formula  symmetry  case  method  result
V2Ti4Sc2Sr7Sb2O17  I4/mmm  double counting: following, bands: pbesol, kelvin: 600  PBEsol+DMFT at 600 K, paramagnetic  paramagnet's gap by DMFT 0.0 eV; mass enhancement by DMFT 2.42; electronic heat capacity coefficient γ by DMFT, per formula unit 61.5 mJ/(mol K²); lasting local moment by DMFT 1.34 μB; instantaneous local moment by DMFT 2.3 μB
Ni7Co  Fm-3m  double counting: fixed, bands: r2scan, kelvin: 600  r2SCAN+DMFT at 600 K with a fixed double counting, paramagnetic  paramagnet's gap by DMFT 0.0 eV; paramagnet's largest lasting local moment along one axis by DMFT 1.01 μB; largest instantaneous local moment along one axis by DMFT 1.66 μB
Zr6MnRu3Ga2O2  Imm2  -  r2SCAN+DMFT at 600 K with a fixed double counting, paramagnetic  paramagnet's gap by DMFT 0.0 eV; instantaneous local moment by DMFT 3.21 μB; lasting local moment by DMFT 2.86 μB
In2Ti2VS6  P-31m  double counting: fixed, bands: pbesol, kelvin: 600  PBEsol+DMFT at 600 K with a fixed double counting, paramagnetic  paramagnet's gap by DMFT 0.0 eV; paramagnet's largest lasting local moment along one axis by DMFT 2.35 μB; largest instantaneous local moment along one axis by DMFT 2.69 μB
GaFe2ThC  Cmcm  double counting: fixed, bands: r2scan, kelvin: 600  r2SCAN+DMFT at 600 K with a fixed double counting, paramagnetic  paramagnet's gap by DMFT 0.0 eV; paramagnet's largest lasting local moment along one axis by DMFT 0.99 μB; largest instantaneous local moment along one axis by DMFT 2.02 μB
Ta4TiSe2S6  P63/mmc  double counting: fixed, bands: r2scan, kelvin: 600  r2SCAN+DMFT at 600 K with a fixed double counting, paramagnetic  paramagnet's gap by DMFT 0.0 eV
SnFe4Y2Ge3  Amm2  double counting: fixed, bands: pbesol, kelvin: 600  PBEsol+DMFT at 600 K with a fixed double counting, paramagnetic  paramagnet's gap by DMFT 0.0 eV; mass enhancement by DMFT 3.10; electronic heat capacity coefficient γ by DMFT, per formula unit 90.1 mJ/(mol K²); paramagnet's largest lasting local moment along one axis by DMFT 1.54 μB; largest instantaneous local moment along one axis by DMFT 2.23 μB
Cr2MgC  P63/mmc  double counting: fixed, bands: pbesol, kelvin: 600  PBEsol+DMFT at 600 K with a fixed double counting, paramagnetic  paramagnet's gap by DMFT 0.0 eV; mass enhancement by DMFT 1.93; electronic heat capacity coefficient γ by DMFT, per formula unit 32.8 mJ/(mol K²); paramagnet's largest lasting local moment along one axis by DMFT 0.93 μB; largest instantaneous local moment along one axis by DMFT 2.22 μB
Ga6Fe6Sc  Immm  double counting: fixed, bands: r2scan, kelvin: 600  r2SCAN+DMFT at 600 K with a fixed double counting, paramagnetic  paramagnet's gap by DMFT 0.0 eV; paramagnet's largest lasting local moment along one axis by DMFT 1.48 μB; largest instantaneous local moment along one axis by DMFT 2.17 μB
MoNbC  Fdd2  -  r2SCAN+DMFT at 600 K with a fixed double counting, paramagnetic  paramagnet's gap by DMFT 0.0 eV; mass enhancement by DMFT 1.10; electronic heat capacity coefficient γ by DMFT, per formula unit 3.4 mJ/(mol K²); largest instantaneous local moment along one axis by DMFT 1.75 μB; paramagnet's largest lasting local moment along one axis by DMFT 0.10 μB
CrH2  I4/mmm  -  PBEsol+DMFT at 600 K with a fixed double counting, paramagnetic  paramagnet's gap by DMFT 0.0 eV; largest instantaneous local moment along one axis by DMFT 3.11 μB; paramagnet's largest lasting local moment along one axis by DMFT 2.62 μB
RhFe2  P-3m1  double counting: fixed, bands: r2scan, kelvin: 600  r2SCAN+DMFT at 600 K with a fixed double counting, paramagnetic  paramagnet's gap by DMFT 0.0 eV; paramagnet's largest lasting local moment along one axis by DMFT 2.57 μB; largest instantaneous local moment along one axis by DMFT 2.80 μB
GaCr2N  P63/mmc  double counting: following, bands: r2scan, kelvin: 600  r2SCAN+DMFT at 600 K, paramagnetic  paramagnet's gap by DMFT 0.0 eV; lasting local moment by DMFT 1.85 μB; instantaneous local moment by DMFT 2.61 μB
Pd13As2  P-1  -  PBEsol+DMFT at 600 K with a fixed double counting, paramagnetic  paramagnet's gap by DMFT 0.0 eV; mass enhancement by DMFT 1.10; electronic heat capacity coefficient γ by DMFT, per formula unit 18.0 mJ/(mol K²); largest instantaneous local moment along one axis by DMFT 0.72 μB; paramagnet's largest lasting local moment along one axis by DMFT 0.00 μB
MnTi2N  P63/mmc  double counting: following, bands: r2scan, kelvin: 600  r2SCAN+DMFT at 600 K, paramagnetic  paramagnet's gap by DMFT 0.0 eV; lasting local moment by DMFT 3.83 μB; instantaneous local moment by DMFT 4.01 μB
K3Na2Hf3Ti4Te14  P-3m1  double counting: fixed, bands: r2scan, kelvin: 600  r2SCAN+DMFT at 600 K with a fixed double counting, paramagnetic  paramagnet's gap by DMFT 0.0 eV; paramagnet's largest lasting local moment along one axis by DMFT 1.00 μB; largest instantaneous local moment along one axis by DMFT 1.71 μB